First-principles data

PW6B95-D3(BJ)//ωB97X-D3(BJ) predicts that the gas-phase ligand exchange MoO2(acac)2 + SiH2Cl2 → MoO2(acac)Cl + SiH2ClOC(CH3)(CHC(CH3)(O)) (acac: acetylacetonate) (remark: not checked against measurements; part of the path wasn't followed, so the barrier may be higher) has an activation enthalpy at 298 K (from separated reactants, singlet path) of 74.2 kJ/mol. DD-PBE0 on HSE06 geometries predicts that the Li-Sc pair (LiAl–ScAl) in w-aluminium nitride (charge +1, spin 3/2, about Cs symmetry, nucleus: Li with 4 N at 1.99 to 2.11 Å, part of the defect, 2.11 Å from the atom with the most spin) has an isotropic ⁷Li hyperfine coupling a of -0.43 MHz, an axial ⁷Li hyperfine coupling b (A∥ = a + 2b) of -1.23 MHz, a quadrupole coupling eQVzz/h of ⁷Li of 0.14 MHz and a net spin on the atom (in its Voronoi cell) of 0.122 electrons. DD-r2SCAN gives Zr on the Y site (ZrY) in C-type yttrium sesquioxide (Y site with 6 O ligands, mean bond length 2.28 Å, net spin moment 0 μB when the charge is +1 and 1 μB when it is 0, metastable geometry at charge +1) (remark: from an extrapolated curve; such values missed their lab check) a relaxation energy (charge 0, from the geometry of charge +1) of 1.17 eV and a Huang Rhys factor (charge 0, from the geometry of charge +1) of 26. DFT-r2SCAN gives Si substituting for Hf at the (110) twin boundary in monoclinic HfO2 (charge 0, one solute atom per 1.15 nm²) (remark: not checked against measurements; the cut leaves faces that lie above the crystal's plain ones) a Rice-Wang change in the work of separation per solute atom (negative if embrittling) (solute at its most stable site on either fracture surface) of -0.95 eV, a change in the work of separation per area (solute at its most stable site on either fracture surface) of -0.13 J/m² and a free-surface segregation energy from a substitutional site in bulk HfO2 (negative if bound) (solute at its most stable site on either fracture surface) of -2.16 eV. PBEsol ΔSCF on r2SCAN+rVV10 geometries gives an N atom (in C6H16HfN2; bonded to 2 C and Hf, and to Zr of the surface) of the adsorbed product of the step O-H* + O-Hf(NEtMe)3* → (O)2Hf(NEtMe)2* + HNEtMe (earlier: Hf(NEtMe)4 binds at O-H and loses NEtMe as HNEtMe) on hydroxylated monoclinic ZrO2(001) surface (7.5 bridging OH/nm²) (surface coverage 0.93 nm⁻²) (remark: its lab check passed, but had no case like this; the product may have lower forms) a core-level N 1s binding energy (from the vacuum level of the adsorbate-free surface, calibrated to one measured line) of 402.81 eV. DFT-PBEsol predicts that the band of the skeletal bend at N bonded to two C and two Cu (mixed with the symmetric Cu-N stretch of N bonded to two C and two Cu; rock of CH3 bonded to N; one mode per cell) at the reacting site after the step SiMe3(NMe2) → SiMe3* + NMe2* on bare Cu(110) (1.1 nm² cell) (remark: such values missed their lab check in r2SCAN+rVV10; the product may have lower forms) has a harmonic wavenumber of 471 cm-1. DFT-r2SCAN predicts that an extra In atom in amorphous Ni55W45 (relaxed from the largest voids, mean over sites) (remark: a learned potential made the glass) has a Bader charge of In (at rest) of 0.25 e, a Bader volume of In (at rest) of 15.2 Å³, a magnetic moment of In (at rest) of 0 μB and a distance from In to its nearest atom (at rest) of 2.52 Å. DFT-PBEsol gives a-Ru45Si30O25 (from a melt-quench simulation) (remark: its elements have begun to separate, so it may depend on the cell's size; a learned potential made the glass) a shortest distance from O to the nearest O of 2.38 Å, a shortest distance from O to the nearest Si of 1.58 Å, a shortest distance from O to the nearest Ru of 1.89 Å, a shortest distance from Si to the nearest Si of 2.36 Å, a shortest distance from Si to the nearest Ru of 2.22 Å and a shortest distance from Ru to the nearest Ru of 2.35 Å. DFT-r2SCAN gives interstitial Ni in Dy2O3 (Ia-3) (remark: a lower state may be missing; 4f moments left out) a unpaired electrons (charge +4) of 0.0, a unpaired electrons (charge +3) of 1, a unpaired electrons (charge +2) of 2, a unpaired electrons (charge +1) of 1, a unpaired electrons (charge 0) of 0.0 and a local moment on the Ni atom (charge +3, in its PAW sphere) of 0.83 μB. LAK on r2SCAN geometries predicts that a Ga atom (with a share of the trapped electrons; neighbours O at 1.88, 1.96 and 2.01 Å; nearest metal Ga at 2.50 Å; 3.27 Å from the defect) at interstitial H (charge -1; as a hydroxyl; nearest metals Ga at 2.4 Å, Ga at 2.4 Å, Ga at 2.5 Å, Ga at 3.0 Å and Ga at 3.2 Å) in amorphous Ga2O3 (remark: such values missed their lab check; a learned potential made the glass; metals trap two of the electrons; the sign means little, as η is near 1) has a quadrupole coupling C_Q of ⁷¹Ga of -25.9 MHz and a field-gradient asymmetry η of 0.91. r2SCAN+rVV10 with HSE06 band edges + a hydrogenic model with r2SCAN's band mass gives Mg on the Bi site (MgBi) in rhombohedral dibismuth tritelluride (remark: spin-orbit coupling matters here, and is left out; this method missed its lab check) a transition level above valence band (0/-1) of 0.00 eV and a transition level below conduction band (0/-1) of 0.84 eV. r2SCAN on r2SCAN+rVV10 geometries predicts that the reaction Si-O + HBr → Si-Br + H-O of one molecule with one Si-O bond in a-SiO2 (1 OH per 6 Si, Si36O75H6 supercell) (representative scissile bond of 1.61 Å, attacked Si center 4-fold coordinated by O, departing O 2-fold by Si with a bond angle of 156°) (remark: not checked against measurements; the glass is a bond-switching model) has an energy of the molecule beside the bond before it reacts (relative to the free gas and the empty glass) of 0.25 eV. TASK gives Si on Hf's site near the interface of monoclinic HfO2(001) on amorphous SiO2 (5.8 Å into the monoclinic HfO2 from interface 1, at a site bonded to 7 O) (remark: one site in one model; includes a wider rearrangement of the stack; involves a charge at which the stack's own anions bond to each other; the same calculation in HSE06 missed its lab check) a transition level above valence band of monoclinic HfO2 (+2/0) of 0.45 eV. r2SCAN+rVV10//rev-vdW-DF2 gives the reaction Ru(PhEt)(chd)* → Ru(chd)* + PhEt* on Ru(0001) precovered with 7.5 O per nm² (1.59 nm² cell, PhEt: ethylbenzene, chd: 1,3-cyclohexadiene) (remark: the same calculation in rev-vdW-DF2 missed its lab check on clean surfaces' barriers; the clean surface's value is doubtful) an energy of the transition state less that on the clean surface, both relative to the gas of 0.79 eV. r2SCAN on r2SCAN+rVV10 geometries gives a surface Al atom (bonded to 6 Al, and to Cl of the adsorbate; 0.4 Å above the adsorbate-free surface's top heavy atom) beside reacted SiHCl3 (split into Cl2HSi (on Al) and Cl (on Al)) on adsorbate-free Al(111) (surface coverage 0.91 nm⁻²) (remark: other products may be lower) a Bader charge of Al (ground state) of 0.78 e and a Bader charge of Al (with the core hole, counting its charge) of -0.45 e. DFT-r2SCAN gives a regular Si-Si bond with 2 added H atoms near the SiO2/Si0.75Ge0.25(001) interface, Si0.75Ge0.25 strained to Si (distance from interface 1 into the Si0.75Ge0.25: 1.6 Å) (remark: one site in one model; its depth differs with its charge; this method missed its lab check) a Si-H bond length (charge state 0) of 1.490 Å, a harmonic Si-H stretch wavenumber (charge state 0) of 2155 cm-1, an anharmonic Si-H stretch wavenumber (charge state 0) of 2077 cm-1, a harmonic Si-D stretch wavenumber (charge state 0) of 1551 cm-1 and an anharmonic Si-D stretch wavenumber (charge state 0) of 1510 cm-1. r2SCAN on HSE06 geometries gives Re on the Ti site (ReTi) in tetragonal strontium titanium trioxide (No. 140) (charge +1, spin 1, about C1 symmetry, nucleus: Re with 6 O at 1.91 to 2.00 Å, part of the defect and with the most spin) (remark: some of the distortion may be the host's own) a net spin on the atom (in its Voronoi cell) of 1.194 electrons. r2SCAN+rVV10 predicts that Al0.75Sc0.25N, layered hexagonal, buckling suppressed by constraint, cation-site dopants Zn (2.08%) and Hf (2.08%) (unstressed, disorder represented by a single Al34Sc12HfZnN48 quasirandom cell) (remark: not checked against measurements) has a lattice constant a of 3.403 Å and a lattice constant c of 4.280 Å. DFT-r2SCAN predicts that a free-standing 1.11 nm thick (10-10) film of Ni2Al3 (P-3m1) (10 atomic layers, both faces Al-terminated, 300 K, current along [1-210], by projection on atomic spheres) has a share of the ballistic conductance (layer 1 from the top, Al) of 2.0 %, a share of the ballistic conductance (layer 2 from the top, Al/Ni) of 12.4 %, a share of the ballistic conductance (layer 3 from the top, Al/Ni) of 15.6 %, a share of the ballistic conductance (layer 4 from the top, Al) of 1.3 % and a share of the ballistic conductance (layer 5 from the top, Al/Ni) of 18.7 %. RPBE on rescaled r2SCAN geometries predicts that a suspended (110)-oriented film, 2.34 nm in thickness, of gold dialuminide (No. 225) (11-layer slab) has a density of states at the Fermi level of 0.322 states/(eV atom). r2SCAN+rVV10 gives 4H-SiC(000-1), with one H on each top C atom, after adsorbing 2.0 HF per nm² (0.98 nm² cell) (remark: a rebuilt layer, which a real surface needn't reach; on the hexagonally stacked one of this polytype's two terraces) a mean Bader charge (added F bonded to 1 Si) of -0.89 e and a mean F-Si bond length (added F bonded to 1 Si) of 1.623 Å. HSE06 (partly with r2SCAN force constants) + T-matrix and Boltzmann transport gives Na on the Ga site (NaGa) in wurtzite gallium mononitride (orientation-averaged, defect charge +1, spin moment 3 μB, concentration 1·10²⁰ cm⁻³, neglecting scattering by free electrons and holes) (remark: the same calculation in r2SCAN missed its lab check on dopants that give free carriers; the defect's scattering is probably a little low; leaves out scattering by the defect's spin or reorientation; the change in the bonds probably reaches beyond the atoms calculated; from a small supercell, whose images affect the defect strongly) a lattice thermal conductivity at 200 K of 115 W/(m K), a lattice thermal conductivity at 400 K of 69.3 W/(m K) and a lattice thermal conductivity at 600 K of 52.4 W/(m K). DD-r2SCAN gives the S-Zn pair (SAs–ZnGa) in CuAu-I ordered In0.5Ga0.5As (alloy with ordered site occupancies, energetically preferred defect structure taken separately for each charge) (remark: not checked against measurements) a relaxation volume (charge 0) of -4.6 Å³, a slope of the formation energy with tensile biaxial strain in the (001) plane (charge 0) of 11 meV/%, a slope of the formation energy with tensile strain under uniaxial stress along [100] of the tetragonal cell (charge 0, minimum over orientations) of 1 meV/% and a slope of the formation energy with tensile strain under uniaxial stress along [100] of the tetragonal cell (charge 0, maximum over orientations) of 10 meV/%. HSE06 ΔSCF on r2SCAN+rVV10 geometries predicts that a C atom (in C5H5F3O2; bonded to H and 2 C) of reacted trifluoroacetylacetone (enol) (turned into C6H8F3O2 (with CH3 from the slab, on Si)) on TMS-functionalized α-cristobalite SiO2(101) with 2.4 O-TMS and 2.4 OH per nm² (surface coverage 0.61 nm⁻²) (remark: its lab check passed, but had no case like this; one of several forms of this termination; other products may be lower) has a core-level C 1s binding energy (from the vacuum level of the adsorbate-free surface, calibrated to one measured line) of 289.04 eV. DD-r2SCAN predicts that the C-N pair (CGe–NGe) in diamond-cubic germanium (No. 227) (net magnetization 1 μB (q = -2), 0 μB (q = -3)) (remark: it has rearranged away from the named sites; one charge is never the lowest (negative U); depends on the cell's size) has a transition level above valence band (-2/-3) of 0.60 eV and a transition level below conduction band (-2/-3) of 0.11 eV. r2SCAN+rVV10 on r2SCAN geometries predicts that an extra La atom in amorphous WO3 (Fermi level at mid-gap) (remark: not checked against measurements; a learned potential made the glass) has a most stable charge state of 3 e. G₀W₀@r2SCAN + r2SCAN+rVV10 relaxation energies predicts that Ru on the Ga site (RuGa) in ordered Ga0.5Al0.5Sb (No. 115) (ordered alloy) (remark: spin-orbit coupling matters here, and is left out; less sure for a partly filled d or f shell; not converged with the cell's size; not checked against measurements) has a transition level above valence band (+1/0) of 0.61 eV. r2SCAN-D4/SMD//B3LYP-D4 predicts that the aqueous cleavage of the Ge-Ge bond of GeH2(OH)-GeH3 (a cluster model of germanium) by F⁻ with NH4⁺ (3 further explicit waters, etchant at 1 mol/L, its parts already together, an alternative to the lowest path found, direct path with no adduct) (remark: this method missed its lab check; ωB97M-V's barriers for Ge and SiGe are far above those from measured etch rates) has a Gibbs energy barrier at 25 °C (largest rise from the reactants or any minimum reached first) of 120.2 kJ/mol. DFT-HSE06 gives the C-Hf pair (CSi–HfSi) in β-trisilicon tetranitride (net charge -1, electron spin 1/2, roughly Cs local symmetry) a net spin on all the C atoms of 0.63 electrons, a net spin on all the Hf atoms of 0.03 electrons, a net spin on all the N atoms of 0.22 electrons and a net spin on all the Si atoms of 0.12 electrons. RPBE//rev-vdW-DF2 predicts that acac adsorbed on Al-terminated NiAl(100) (acac: acetylacetonate) (remark: the same calculation in rev-vdW-DF2 missed its lab check) has a formation energy (against CH4(g), H2O(g) and H2(g)) of 4.12 eV. ωB97M-V/SMD//B3LYP-D4 predicts that the oxidation of the Si–Si bond in the silicon cluster model SiH2(OH)-SiH3 by ClO⁻ in aqueous solution (one-step oxidation, [etchant] = 1 M, 3 extra explicit H2O) (remark: this method missed its lab check) has an electronic energy of the reactant complex relative to the separated reactants of -42.7 kJ/mol, an electronic energy of the transition state relative to the separated reactants (2 Si-O bonds form, Si-Si breaks and O-Cl breaks) of -31.7 kJ/mol and an electronic energy of the product complex relative to the separated reactants of -574.5 kJ/mol. HSE06 on r2SCAN geometries predicts that an O atom (bonded to 2 In and 2 Zn at 1.89 to 2.48 Å) in amorphous In-Zn oxide (In:Zn = 2:1) (defect-free, quenched sample 3) (remark: such values missed their lab check; a learned potential made the glass) has a quadrupole coupling C_Q of ¹⁷O of 1.76 MHz.